## cubic ruthenium aluminide [Pm-3m, No. 221], under equibiaxial tensile strain in the (111) plane, relaxed along the normal
r²SCAN results
remark: not checked against measurements; run without spin, though a magnetic state lies lower at the highest stress; approximate; only a few wavevectors were tested
σ_true at first loss of stability (by phonon softening): 27.8 GPa
biaxial engineering strain at first instability: 8.6 %

## orthorhombic titanium disilicide [Fddd, No. 70], C54 crystal, b axis shortest and c longest, stretched parallel to [011], all but the axial stress relaxed
r²SCAN results
remark: not checked against measurements; approximate; only a few wavevectors were tested
true stress at the onset of the first instability (elastic): 25.9 GPa
engineering strain at which the crystal first becomes unstable in tension: 12.2 %

## hexagonal tantalum nitride [P-6m2, No. 187], WC-type, equibiaxial tensile strain in the (0001) plane, relaxed along the plane normal
r²SCAN results
remark: not checked against measurements; approximate; only a few wavevectors were tested
σ_true at first loss of stability (by phonon softening): 65.9 GPa
biaxial engineering strain at first instability: 15.2 %

## cubic nickel monoaluminide [Pm-3m, No. 221], [110] tensile deformation with full transverse and shear relaxation
r²SCAN results
remark: not checked against measurements; approximate; only a few wavevectors were tested
σ_true at first loss of stability (by phonon softening): 17.5 GPa
engineering strain at which the crystal first becomes unstable in tension: 8.6 %

## cubic ceria [Fm-3m, No. 225], CaF2-type, under uniaxial tensile stress along [110]
r²SCAN results
remark: not checked against measurements; approximate; only a few wavevectors were tested
σ_true at first loss of stability (by phonon softening): 15.0 GPa
engineering strain at which the crystal first becomes unstable in tension: 13.8 %

## cubic copper [Fm-3m, No. 225], stretched along [111] with all other stress components relaxed to a constant 2 GPa hydrostatic tension, stress and strain in excess of their hydrostatic values
r²SCAN results
remark: not checked against measurements; approximate; only a few wavevectors were tested
true stress at the onset of the first instability (elastic): 18.0 GPa
engineering strain at which the crystal first becomes unstable in tension: 11.7 %

## cubic hafnium nitride [Fm-3m, No. 225], [100] tensile deformation with full transverse and shear relaxation
r²SCAN results
remark: not checked against measurements; approximate; only a few wavevectors were tested
σ_true at first loss of stability (by phonon softening): 29.9 GPa
engineering strain at which the crystal first becomes unstable in tension: 8.4 %

## Ta [Im-3m], under a constant hydrostatic pressure of 4 GPa, in tension along [111], other stresses relaxed, stress and strain counted from the hydrostatic state
r²SCAN results
remark: not checked against measurements; approximate; only a few wavevectors were tested
σ_true at first loss of stability (by phonon softening): 23.5 GPa
engineering strain at which the crystal first becomes unstable in tension: 20.1 %

## tetragonal molybdenum disilicide [I4/mmm, No. 139], C11b crystal, stretched in the [100] direction, cell otherwise free to relax
r²SCAN results
remark: not checked against measurements; approximate; only a few wavevectors were tested
σ_true at first loss of stability (by phonon softening): 38.8 GPa
engineering strain at which the crystal first becomes unstable in tension: 14.7 %